Relaxed structures from a DFT study of these cases:
- C on O's site with added H near the interface of amorphous SiO2 on β-Ga2O3(-201)
- C on O's site near the interface of amorphous SiO2 on β-Ga2O3(-201)

They can include metastable forms and reference structures, such as a clean host or a free molecule. Learned potentials proposed many of the starting structures, and made any amorphous part.

A periodic cell (CGa60HO155Si33, charge +1), relaxed in r2SCAN:
250
Lattice="10.5862 0 0 0.3246 10.5813 0 0 0 27.0751" pbc="T T T"
Ga 4.116 6.836 0.317
Ga 8.021 0.602 0.356
Ga 10.301 2.9 0.609
Ga 1.796 4.77 0.675
O 9.809 1.121 0.814
O 3.543 5.169 0.875
O 5.847 7.184 0.885
O 8.079 9.401 0.867
O 9.01 6.561 1.028
O 1.451 3.048 1.136
O 2.083 0.347 1.207
O 10.8 8.897 1.233
Ga 6.404 8.852 1.284
O 6.972 1.651 1.394
O 6.323 4.491 1.441
O 3.055 8.012 1.371
O 4.142 2.389 1.463
O 9.109 3.876 1.544
O 5.155 10.121 1.483
O 0.867 5.995 1.659
Ga 0.193 0.085 2.245
Ga 4.594 4.093 2.211
Ga 9.072 8.456 2.227
Ga 5.345 1.219 2.31
Ga 7.48 3.253 2.271
Ga 6.612 6.121 2.306
Ga 2.508 2.103 2.401
Ga 1.499 7.558 2.42
Ga 3.552 9.617 2.392
Ga 9.738 5.472 2.506
O 7.235 8.007 2.949
O 9.563 10.058 3.216
O 0.832 1.517 3.305
O 1.745 9.32 3.316
O 3.521 0.745 3.445
O 5.819 2.885 3.43
O 3.029 3.668 3.424
O 7.999 5.332 3.407
O 5.124 5.685 3.395
O 10.092 7.302 3.387
O 6.388 0.109 3.61
O 8.567 2.293 3.625
O 0.172 4.395 3.716
O 4.565 8.549 3.656
O 2.348 6.54 3.778
Ga 8.072 0.605 4.105
Ga 10.27 2.689 4.15
Ga 1.886 4.821 4.224
Ga 4.072 6.886 4.243
Ga 6.228 9.048 4.221
Ga 5.634 3.104 5.229
Ga 7.82 5.252 5.236
Ga 1.597 9.43 5.21
Ga 3.451 0.947 5.285
Ga 9.979 7.352 5.252
O 7.327 3.584 5.828
O 5.128 1.436 5.856
O 9.504 5.678 5.861
O 1.067 7.786 5.854
O 8.775 8.573 5.92
O 3.264 9.852 5.852
O 0.125 0.053 6.005
O 7.944 0.72 5.979
O 10.171 2.817 6.024
O 6.634 6.457 5.978
O 2.334 2.151 6.121
O 4.485 4.263 6.086
O 1.733 4.924 6.097
O 3.872 7.046 6.098
O 6.034 9.183 6.054
Ga 6.142 0.363 7.048
Ga 8.397 2.444 6.958
Ga 10.587 4.558 7.045
Ga 5.086 5.839 7.043
Ga 7.25 7.986 7.019
Ga 9.447 10.08 7.003
Ga 0.743 1.571 7.084
Ga 2.955 3.684 7.129
Ga 2.121 6.689 7.089
Ga 4.262 8.822 7.145
O 6.86 1.865 8.048
O 7.641 9.694 8.032
O 9.53 1.23 8.056
O 9.029 3.962 8.059
O 3.315 5.418 8.142
O 0.579 6.089 8.116
O 5.465 7.536 8.106
O 2.702 8.231 8.114
O 4.911 10.385 8.114
O 1.161 3.318 8.159
O 6.17 4.801 8.224
O 8.343 6.945 8.175
O 1.761 0.54 8.343
O 10.445 9.008 8.251
O 4.024 2.68 8.472
Ga 7.893 5.254 8.595
Ga 5.769 3.102 8.793
Ga 10.02 7.324 8.8
Ga 1.544 9.452 8.841
Ga 3.449 0.984 8.967
Ga 9.07 1.504 9.901
Ga 7.394 9.777 9.884
Ga 0.938 3.33 10.022
Ga 3.16 5.423 9.995
Ga 5.295 7.508 9.985
O 6.997 8.055 10.384
O 9.068 10.312 10.419
H 7.082 4.724 10.537
O 7.837 5.401 10.49
O 0.237 1.753 10.611
O 6.478 3.378 10.55
O 4.883 5.75 10.567
O 2.624 3.789 10.662
O 2.061 6.705 10.748
O 9.855 7.322 10.662
O 4.194 8.77 10.699
O 1.296 9.431 10.685
O 5.911 0.235 10.835
O 3.091 1.097 10.784
O 10.413 4.541 10.944
C 7.753 2.633 11.025
Ga 10.152 9.2 11.526
Ga 8.003 7.027 11.571
Ga 0.515 6.155 11.651
Ga 2.662 8.314 11.729
Ga 1.396 0.62 11.826
Ga 8.872 3.993 11.947
Ga 4.624 10.378 11.884
Ga 6.559 1.529 12.109
Ga 3.401 2.713 12.097
Ga 5.577 4.914 12.221
O 8.661 8.581 12.484
O 6.345 6.524 12.612
O 10.359 0.068 12.693
O 4.8 1.621 12.663
O 2.922 9.963 12.656
O 0.733 7.82 12.806
O 8.886 5.835 12.915
O 1.839 2.2 12.98
O 4.009 4.341 12.988
O 1.337 5.115 13.043
O 3.624 7.208 12.997
O 5.666 9.374 13.219
O 6.704 3.819 13.348
O 9.65 2.933 13.406
O 7.513 0.59 13.52
Ga 9.255 1.151 13.58
Ga 7.452 9.365 13.581
Ga 2.951 5.711 13.72
Ga 5.307 7.646 13.728
Ga 0.796 3.493 13.764
Si 8.396 6.497 14.411
Si 0.549 7.844 14.425
O 7.36 7.765 14.564
Si 6.899 3.916 14.958
O 9.772 7.17 14.979
O 0.833 9.336 14.97
O 1.646 6.807 15.054
O 7.825 5.231 15.261
O 4.755 7.224 15.404
O 9.323 0.527 15.534
O 7.589 2.538 15.532
O 0.695 4.152 15.478
O 5.481 4.051 15.745
O 3.072 5.147 15.787
Si 1.428 5.466 16.009
Si 0.525 10.417 16.117
O 1.183 1.103 16.316
Si 8.068 1.282 16.412
O 3.227 2.754 16.462
Si 4.105 4.099 16.555
Si 4.802 8.014 16.773
O 3.867 9.369 16.848
O 6.893 0.276 16.866
O 6.34 8.445 17.135
Si 2.114 1.987 17.346
O 0.814 5.974 17.375
O 0.414 9.566 17.46
O 8.908 1.708 17.704
O 4.193 7.13 18.004
Si 6.736 9.743 18.001
O 4.316 4.551 18.096
O 8.106 4.134 18.181
O 3.005 1.046 18.281
O 1.262 2.953 18.331
Si 3.784 10.094 18.313
O 9.052 6.45 18.737
O 6.396 6.068 18.795
Si 10.668 6.287 18.789
O 5.35 10.104 18.818
Si 8.446 2.717 18.875
Si 4.788 5.916 18.878
Si 0.938 9.214 18.969
O 7.979 9.487 19.01
Si 7.835 5.445 19.106
O 2.534 9.424 19.13
O 0.68 7.669 19.319
O 7.063 2.18 19.525
Si 0.599 3.449 19.745
O 0.474 5.059 19.743
O 9.704 2.801 19.876
O 10.507 10.122 19.857
Si 8.959 9.781 20.282
O 4.256 5.985 20.396
O 7.838 4.948 20.64
Si 6.882 1.557 21.025
O 8.01 0.42 21.111
O 1.428 3.072 21.05
O 5.399 0.946 21.188
O 9.085 8.533 21.302
O 3.26 10.327 21.703
Si 7.247 4.343 22.031
Si 4.355 5.622 21.991
O 7.271 2.724 22.065
Si 4.105 0.832 22.153
O 5.687 4.727 22.18
O 3.511 2.31 22.293
Si 2.308 3.361 22.377
O 2.993 4.824 22.378
O 0.869 8.803 22.535
Si 9.809 8.647 22.761
Si 2.143 9.797 22.823
O 4.508 6.903 22.966
O 8.229 4.912 23.168
O 1.173 0.595 23.332
O 9.245 9.998 23.473
O 4.639 0.432 23.62
O 9.315 7.331 23.564
O 1.388 3.13 23.714
O 3.077 9.201 23.994
Si 8.261 6.213 24.132
O 6.732 6.656 24.275
Si 0.864 1.75 24.395
Si 5.215 7.173 24.434
Si 4.409 9.902 24.638
O 9.867 1.618 24.707
O 5.495 8.744 24.78
Si 8.97 0.238 24.865
O 7.651 0.694 25.646
O 8.74 5.781 25.595
O 4.267 6.608 25.598
O 1.589 1.478 25.836
O 9.949 9.709 25.872
O 3.735 0.007 26.064
O 0.26 7.239 26.265
O 1.828 9.4 26.301
Si 2.243 0.216 26.644
O 0.169 4.639 26.682
Si 9.825 6.046 26.739
Si 0.398 8.79 26.656

A periodic cell (CGa60HO155Si33, charge +2, net moment 1 μB), relaxed in r2SCAN:
250
Lattice="10.5862 0 0 0.3246 10.5813 0 0 0 27.0751" pbc="T T T"
Ga 7.996 0.59 0.349
Ga 4.101 6.824 0.277
Ga 10.281 2.89 0.592
Ga 1.76 4.776 0.681
O 9.776 1.117 0.839
O 3.52 5.158 0.878
O 5.821 7.168 0.89
O 8.05 9.399 0.892
O 8.968 6.544 1.045
O 1.444 3.034 1.123
O 2.081 0.37 1.208
O 10.767 8.892 1.249
Ga 6.376 8.835 1.279
O 6.922 1.635 1.392
O 3.039 7.998 1.354
O 4.15 2.4 1.53
O 9.083 3.857 1.536
O 6.284 4.484 1.471
O 5.142 10.125 1.493
O 0.832 5.987 1.671
Ga 7.459 3.236 2.247
Ga 9.04 8.441 2.246
Ga 0.13 0.068 2.26
Ga 4.559 4.219 2.278
Ga 6.625 6.128 2.314
Ga 5.39 1.128 2.407
Ga 1.473 7.558 2.407
Ga 3.521 9.606 2.367
Ga 2.375 2.082 2.455
Ga 9.699 5.46 2.522
O 7.208 7.985 2.956
O 0.75 1.509 3.329
O 1.725 9.325 3.304
O 9.53 10.034 3.256
O 3.509 0.794 3.419
O 5.69 2.846 3.41
O 2.991 3.67 3.373
O 7.965 5.295 3.43
O 5.109 5.713 3.409
O 10.049 7.283 3.403
O 8.496 2.272 3.629
O 4.548 8.564 3.646
O 6.394 0.065 3.654
O 0.142 4.361 3.698
O 2.334 6.524 3.747
Ga 8.067 0.582 4.181
Ga 10.186 2.692 4.199
Ga 1.837 4.824 4.219
Ga 4.036 6.913 4.248
Ga 6.219 8.998 4.263
Ga 5.57 3.078 5.246
Ga 1.534 9.427 5.206
Ga 3.395 0.951 5.294
Ga 7.76 5.234 5.278
Ga 9.927 7.329 5.274
O 5.082 1.406 5.849
O 7.262 3.55 5.817
O 1.031 7.768 5.824
O 3.216 9.848 5.813
O 9.453 5.652 5.868
O 0.042 0.039 5.982
O 7.888 0.713 6.041
O 2.214 2.156 6.028
O 6.571 6.457 5.964
O 8.716 8.523 5.976
O 10.062 2.817 6.061
O 4.421 4.256 6.063
O 1.656 4.926 6.074
O 3.831 7.052 6.084
O 6.012 9.177 6.075
Ga 5.035 5.836 7.044
Ga 9.394 10.043 7.039
Ga 6.095 0.345 7.094
Ga 0.677 1.555 7.074
Ga 8.3 2.455 7.056
Ga 2.833 3.689 7.076
Ga 10.475 4.554 7.104
Ga 2.063 6.684 7.078
Ga 7.202 7.931 7.096
Ga 4.222 8.824 7.11
O 9.506 1.199 8.065
O 6.734 1.899 8.097
O 1.066 3.318 8.149
O 8.917 3.962 8.14
O 3.26 5.419 8.089
O 0.527 6.079 8.121
O 5.441 7.569 8.065
O 2.681 8.209 8.101
O 7.614 9.686 8.082
O 4.856 10.37 8.112
O 6.102 4.79 8.237
O 10.42 8.934 8.226
O 1.706 0.481 8.299
O 3.837 2.618 8.316
O 8.246 6.819 8.283
Ga 5.52 3.129 8.699
Ga 9.935 7.278 8.834
Ga 7.769 5.16 8.918
Ga 1.505 9.395 8.859
Ga 3.366 0.944 8.968
Ga 9.366 1.32 9.932
Ga 3.096 5.523 9.941
Ga 5.265 7.691 9.922
Ga 0.936 3.397 10.042
Ga 7.469 9.787 9.961
O 4.787 5.997 10.437
O 6.996 8.06 10.392
O 9.21 10.176 10.37
O 0.472 1.707 10.552
O 5.598 3.362 10.605
O 2.629 3.866 10.598
H 6.534 3.03 10.709
O 2 6.762 10.738
O 9.806 7.267 10.694
O 4.182 8.923 10.674
O 1.319 9.417 10.7
O 3.209 1.151 10.791
O 7.622 5.189 10.806
O 6.047 0.284 10.938
O 10.328 4.51 10.998
C 8.072 2.282 11.055
Ga 7.976 7.025 11.617
Ga 10.218 9.153 11.623
Ga 0.491 6.149 11.682
Ga 2.685 8.355 11.725
Ga 5.69 5.016 11.783
Ga 1.479 0.677 11.887
Ga 4.67 10.428 11.94
Ga 3.531 2.776 12.015
Ga 8.727 4.119 12.107
Ga 6.559 1.616 12.27
O 8.638 8.62 12.481
O 6.354 6.508 12.642
O 10.395 0.126 12.676
O 2.948 9.997 12.678
O 4.808 1.605 12.783
O 4.208 4.404 12.798
O 0.699 7.845 12.829
O 1.94 2.277 12.935
O 1.429 5.131 12.998
O 8.958 5.909 12.987
O 3.631 7.252 12.977
O 6.992 3.712 13.237
O 5.681 9.373 13.232
O 9.69 2.963 13.373
O 7.553 0.624 13.572
Ga 9.301 1.181 13.609
Ga 3.092 5.658 13.61
Ga 7.458 9.395 13.61
Ga 0.849 3.522 13.719
Ga 5.324 7.634 13.73
Si 8.434 6.553 14.472
Si 0.579 7.873 14.463
O 7.376 7.793 14.586
Si 7 3.894 14.889
O 1.673 6.836 15.049
O 0.891 9.375 14.96
O 9.792 7.242 15.055
O 7.849 5.242 15.244
O 0.724 4.176 15.427
O 4.778 7.233 15.407
O 9.386 0.551 15.538
O 5.514 4.002 15.534
O 7.672 2.553 15.551
O 3.136 5.125 15.629
Si 1.496 5.473 15.951
Si 0.591 10.442 16.122
O 1.251 1.122 16.311
Si 8.132 1.288 16.43
O 3.277 2.779 16.429
Si 4.185 4.105 16.43
Si 4.838 8.037 16.768
O 3.907 9.392 16.847
O 6.948 0.286 16.862
O 6.38 8.464 17.114
Si 2.185 2.01 17.336
O 0.947 5.919 17.371
O 0.467 9.585 17.457
O 8.968 1.698 17.726
O 4.451 4.592 17.949
O 4.248 7.16 18.013
Si 6.783 9.749 17.994
O 8.147 4.124 18.178
O 3.091 1.08 18.266
O 1.319 2.957 18.323
Si 3.838 10.119 18.311
O 9.15 6.42 18.708
Si 4.87 5.92 18.828
O 6.477 6.099 18.781
Si 10.77 6.265 18.766
O 5.404 10.112 18.818
Si 8.497 2.718 18.886
Si 0.992 9.219 18.963
O 8.026 9.477 18.998
Si 7.908 5.449 19.093
O 2.58 9.469 19.134
O 0.763 7.662 19.28
O 7.11 2.177 19.53
Si 0.663 3.445 19.741
O 0.564 5.057 19.754
O 9.759 2.817 19.882
O 10.547 10.098 19.865
O 4.314 5.916 20.345
Si 8.994 9.769 20.277
O 7.89 4.955 20.631
Si 6.919 1.553 21.027
O 1.494 3.034 21.04
O 8.038 0.404 21.109
O 5.427 0.962 21.206
O 9.104 8.523 21.306
O 3.283 10.33 21.728
Si 7.292 4.342 22.014
Si 4.393 5.602 21.953
O 7.322 2.723 22.061
Si 4.142 0.822 22.178
O 5.731 4.724 22.174
O 3.539 2.289 22.378
Si 2.341 3.349 22.38
O 3.031 4.808 22.357
O 0.88 8.803 22.545
Si 9.821 8.644 22.763
Si 2.15 9.802 22.827
O 4.52 6.891 22.937
O 8.258 4.915 23.165
O 1.166 0.594 23.341
O 9.254 9.995 23.482
O 4.691 0.378 23.632
O 9.328 7.338 23.585
O 1.388 3.138 23.707
O 3.067 9.204 24.016
Si 8.265 6.216 24.123
O 6.736 6.662 24.257
Si 0.854 1.761 24.382
Si 5.207 7.141 24.416
O 9.858 1.627 24.716
Si 4.408 9.885 24.655
Si 8.96 0.247 24.861
O 5.456 8.7 24.852
O 7.638 0.706 25.645
O 8.712 5.78 25.602
O 4.265 6.533 25.574
O 1.566 1.487 25.841
O 9.918 9.724 25.9
O 3.715 0.019 26.072
O 0.229 7.237 26.294
O 1.801 9.399 26.323
Si 2.215 0.22 26.635
O 0.143 4.633 26.694
Si 9.788 6.041 26.746
Si 0.365 8.792 26.664

A periodic cell (CGa60HO155Si33, charge +2, net moment 1 μB), relaxed in r2SCAN:
250
Lattice="10.5862 0 0 0.3246 10.5813 0 0 0 27.0751" pbc="T T T"
Ga 4.101 6.824 0.291
Ga 8.009 0.599 0.355
Ga 10.279 2.899 0.607
Ga 1.769 4.768 0.681
O 9.79 1.121 0.839
O 3.518 5.167 0.88
O 5.822 7.166 0.896
O 8.062 9.398 0.876
O 8.99 6.558 1.047
O 2.073 0.346 1.221
O 1.421 3.051 1.163
O 10.784 8.893 1.248
Ga 6.386 8.836 1.254
O 6.967 1.632 1.427
O 3.044 7.999 1.372
O 4.123 2.384 1.475
O 6.303 4.484 1.459
O 5.148 10.108 1.503
O 9.094 3.86 1.577
O 0.845 5.981 1.687
Ga 4.566 4.092 2.207
Ga 9.053 8.441 2.227
Ga 0.17 0.079 2.252
Ga 5.327 1.208 2.314
Ga 7.46 3.247 2.285
Ga 6.588 6.111 2.327
Ga 2.487 2.096 2.406
Ga 1.487 7.553 2.41
Ga 3.531 9.61 2.385
Ga 9.708 5.465 2.523
O 7.214 7.99 2.949
O 9.539 10.044 3.239
O 0.812 1.503 3.329
O 1.721 9.311 3.321
O 5.797 2.874 3.44
O 3.009 3.661 3.449
O 7.967 5.31 3.445
O 5.097 5.671 3.417
O 10.05 7.289 3.411
O 3.502 0.742 3.454
O 6.351 0.107 3.653
O 8.532 2.296 3.678
O 0.139 4.398 3.747
O 4.529 8.548 3.673
O 2.313 6.545 3.796
Ga 8.044 0.596 4.104
Ga 10.251 2.687 4.144
Ga 1.856 4.822 4.226
Ga 4.04 6.883 4.239
Ga 6.208 9.019 4.201
Ga 5.587 3.093 5.22
Ga 1.557 9.418 5.203
Ga 3.411 0.944 5.285
Ga 7.783 5.227 5.278
Ga 9.948 7.322 5.267
O 5.087 1.434 5.893
O 7.268 3.559 5.888
O 9.463 5.659 5.907
O 1.027 7.783 5.876
O 3.219 9.852 5.862
O 0.08 0.037 6.019
O 7.892 0.706 6.006
O 10.141 2.822 6.041
O 6.595 6.438 5.99
O 8.745 8.511 6.007
O 6.027 9.13 6.046
O 2.286 2.146 6.122
O 4.473 4.233 6.146
O 1.687 4.929 6.11
O 3.84 7.041 6.102
Ga 6.091 0.233 6.949
Ga 8.433 2.462 6.905
Ga 5.056 5.847 7.048
Ga 9.417 10.041 7.018
Ga 0.721 1.552 7.083
Ga 2.872 3.699 7.119
Ga 10.516 4.572 7.112
Ga 2.079 6.681 7.094
Ga 7.229 7.902 7.088
Ga 4.212 8.802 7.129
O 9.471 1.218 8.047
O 6.74 1.851 8.046
O 3.284 5.422 8.145
O 5.447 7.56 8.095
O 2.677 8.211 8.133
O 7.61 9.7 8.075
O 4.877 10.367 8.094
O 1.091 3.323 8.175
O 8.938 3.943 8.151
O 0.548 6.084 8.158
O 6.143 4.839 8.271
O 8.269 6.827 8.309
O 10.402 8.978 8.283
O 1.709 0.515 8.357
O 3.916 2.658 8.447
Ga 5.593 3.2 8.709
Ga 9.958 7.295 8.839
H 7.113 1.515 8.879
Ga 1.507 9.416 8.862
Ga 3.404 0.942 8.963
Ga 7.82 5.165 8.958
Ga 9.206 1.449 9.913
Ga 0.895 3.41 10.049
Ga 3.122 5.49 9.997
Ga 5.276 7.589 9.961
Ga 7.451 9.73 9.954
O 6.479 3.114 10.399
O 6.996 8.029 10.403
O 9.128 10.297 10.438
O 4.861 5.845 10.5
O 0.294 1.78 10.613
O 2.6 3.841 10.638
O 9.832 7.329 10.707
O 4.189 8.839 10.7
O 1.307 9.454 10.709
O 3.135 1.129 10.787
C 7.659 2.506 10.832
O 2.023 6.75 10.766
O 5.981 0.245 10.87
O 7.647 5.299 10.85
O 10.309 4.557 10.995
Ga 10.191 9.199 11.601
Ga 0.484 6.178 11.703
Ga 8.003 7.06 11.654
Ga 2.662 8.347 11.747
Ga 1.435 0.661 11.858
Ga 4.639 10.408 11.906
Ga 5.79 5.038 11.982
Ga 3.446 2.775 12.059
Ga 8.7 4.125 12.07
Ga 6.554 1.539 12.193
O 8.633 8.659 12.492
O 10.386 0.124 12.701
O 4.806 1.647 12.687
O 6.357 6.613 12.703
O 2.939 9.997 12.676
O 4.211 4.388 12.802
O 0.713 7.872 12.836
O 1.881 2.262 12.958
O 1.432 5.128 12.996
O 8.971 5.948 13.021
O 3.627 7.249 12.999
O 6.949 3.868 13.241
O 9.646 2.973 13.331
O 5.674 9.432 13.256
O 7.545 0.644 13.541
Ga 9.295 1.19 13.621
Ga 3.086 5.658 13.629
Ga 7.457 9.413 13.644
Ga 0.797 3.542 13.717
Ga 5.283 7.707 13.766
Si 8.45 6.601 14.503
Si 0.594 7.911 14.472
O 7.404 7.851 14.646
Si 6.994 3.966 14.906
O 1.679 6.858 15.048
O 0.906 9.413 14.971
O 9.813 7.286 15.079
O 7.857 5.295 15.283
O 0.693 4.207 15.42
O 4.771 7.275 15.438
O 9.377 0.588 15.533
O 7.661 2.591 15.506
O 5.509 4.053 15.554
O 3.119 5.138 15.625
Si 1.476 5.498 15.95
Si 0.59 10.482 16.129
O 1.24 1.17 16.317
Si 8.118 1.339 16.419
O 3.278 2.807 16.445
Si 4.175 4.14 16.448
Si 4.833 8.085 16.798
O 6.938 0.336 16.857
O 3.902 9.44 16.86
O 6.374 8.513 17.135
Si 2.173 2.05 17.352
O 0.931 5.945 17.369
O 0.46 9.631 17.463
O 8.959 1.761 17.705
O 4.431 4.641 17.96
O 4.235 7.208 18.036
Si 6.78 9.804 18.006
O 8.109 4.159 18.178
O 3.068 1.119 18.289
O 1.31 3.006 18.329
Si 3.83 10.163 18.329
O 9.134 6.451 18.699
Si 4.855 5.964 18.848
O 6.462 6.143 18.788
Si 10.753 6.3 18.765
O 5.399 10.17 18.825
Si 8.477 2.757 18.886
Si 0.987 9.256 18.969
O 8.027 9.536 19.003
Si 7.89 5.486 19.097
O 2.576 9.497 19.141
O 0.749 7.699 19.268
O 7.103 2.19 19.53
Si 0.648 3.488 19.751
O 0.547 5.1 19.757
O 9.743 2.857 19.873
O 10.549 10.14 19.869
Si 8.999 9.808 20.288
O 4.299 5.948 20.358
O 7.881 4.988 20.631
Si 6.922 1.577 21.037
O 8.053 0.442 21.123
O 1.464 3.079 21.055
O 5.441 0.966 21.221
O 9.113 8.553 21.303
O 3.294 10.343 21.725
Si 7.289 4.374 22.02
Si 4.388 5.627 21.968
O 7.322 2.756 22.058
Si 4.141 0.846 22.179
O 5.728 4.749 22.172
O 3.541 2.321 22.319
Si 2.339 3.373 22.385
O 3.027 4.834 22.369
O 0.892 8.82 22.539
Si 9.833 8.667 22.764
Si 2.165 9.814 22.831
O 4.524 6.917 22.941
O 8.267 4.941 23.161
O 1.188 0.61 23.344
O 9.272 10.019 23.48
O 9.333 7.36 23.579
O 4.663 0.438 23.651
O 1.412 3.145 23.723
O 3.085 9.214 24.014
Si 8.273 6.239 24.126
O 6.74 6.67 24.258
Si 0.883 1.767 24.402
Si 5.219 7.174 24.418
O 9.887 1.633 24.733
Si 4.42 9.907 24.657
O 5.495 8.739 24.807
Si 8.982 0.256 24.871
O 7.658 0.715 25.649
O 8.725 5.806 25.602
O 4.271 6.591 25.579
O 1.603 1.49 25.851
O 9.934 9.717 25.894
O 3.738 0 26.091
O 0.255 7.238 26.294
O 1.817 9.407 26.317
Si 2.242 0.221 26.651
O 10.725 4.637 26.7
Si 9.804 6.052 26.747
Si 0.388 8.795 26.664
